Calculations on Y4AsP2 (R-3m) with r2SCAN+rVV10 yield an energy of formation of -1.6 eV/atom.